Calculated properties

compound, space group, system, theory, "on-site magnetic moment of the Cr point defect, component along the net moment of the supercell [μB]"
NiAl intermetallic, Pm-3m, point defect Cr_Ni, RPBE, 2.56